Calculated properties

formula, space group, case, functional, remark, result, measured
tetragonal RbN3, "P4/mmm, no. 123", -, PBEsol, -, static dielectric constant κ 6, -
orthorhombic ordered CdS0.6Te0.4, "Imm2, no. 44", -, r2SCAN, without LO-TO splitting, highest optical phonon frequency at Γ 286 cm^-1, -
cubic TiTaMoIr, "F-43m, no. 216", -, rMS-RPBEl, -, electronic density of states near the Fermi level (within about 0.2 eV) 0.267 states/eV per atom; average vF 4.672 10⁵ m/s, -
rhombohedral ordered ScSe0.5Te0.5, "R-3m, no. 166", -, MACE-MPA-0 (machine-learned potential), -, Hill-averaged shear modulus GH 36.31 GPa; polycrystalline Young's modulus (Hill) 91.50 GPa; c11 107.0 GPa; c12 30.76 GPa; c13 47.27 GPa; c33 109.8 GPa, -
AgHfPd, P4/nmm, -, BEEF-vdW, -, V/N 19 Å³/atom, -
tetragonal ordered Hf0.25Zr0.75O2, "I-42m, no. 121", -, MS0, -, V/N 11 Å³/atom, -
rhombohedral Ba3PtAu2As3, "R32, no. 155", -, OFR2, -, enthalpy of formation -1.0 eV atom⁻¹, -
AgBrCl, P21/m, "+2% uniaxial strain along [010], other dimensions held", vdW-DF3-opt2, -, electronic density of states near the Fermi level (within about 0.2 eV) 0.742 states/eV per atom, -
monoclinic NbPtPd4, "P2/m, no. 10", -, LDA, -, electronic density of states near the Fermi level (within about 0.4 eV) 0.718 states/eV per atom, -
tetragonal Ti4Mo, "I4/m, no. 87", -, r2SCAN, -, "electronic density of states near the Fermi level (within about 0.2 eV) 1.493 states/eV per atom; Drude plasma energy ħω_p averaged over directions 3.997 eV; ωp (basal plane) 3.488 eV; ħω_p,c 4.857 eV; directionally averaged resistivity–mean free path product 8.287 10⁻¹⁶ Ω m²; product of resistivity and electron mean free path in the ab plane 11.33 10⁻¹⁶ Ω m²", -
hexagonal Zr3IrCu2Zn3, "P-62m, no. 189", -, r2SCAN+rVV10, -, electronic density of states near the Fermi level (within about 0.2 eV) 0.685 states/eV per atom, -
monoclinic Cd3In3P3SeS2, "Cm, no. 8", -, MACE-MPA-0 (machine-learned potential), -, compression modulus 56 GPa, -
CsClF6, R-3, "+1.6% biaxial strain in the (0001) plane, other dimensions held", HSE06+BSE, -, lowest direct exciton binding energy 3.064 eV; lowest bright exciton energy 2.416 eV, -
rock-salt SrO, Fm-3m, "-2.4% uniaxial strain along [111], other dimensions held", r2SCAN+D4, -, static dielectric constant κ 16, "unstrained SrO (Fm-3m): static permittivity = 13.3 (273 K, at 2 MHz)"
In2Ga2AlP5, I-4m2, -, HSE06, doubtful, electron band mass 0.20 m_0, -
orthorhombic Hg2TiSe2S2, "Fmm2, no. 42", -, PBEsol+DMFT, -, largest persistent d-electron local moment in the paramagnet 0.035 Bohr magnetons; largest instantaneous d-shell magnetic moment 1.481 Bohr magnetons, -